First-principles data

r2SCAN+rVV10 run on H-passivated Si(111) surface with one H bonded to each top-layer Si, band of the rock of CH3 bonded to C (mixed with the C-C stretch of CH3 bonded to C; the higher in wavenumber of 2 such; 3 modes per cell) at the reacting site after the step Si-H* + Hf(NEtMe)4 → Si-Hf(NEtMe)3* + HNEtMe, 1.2 nm² cell (remark: the product may have lower forms) finished: share of the named motion in the band = 34 %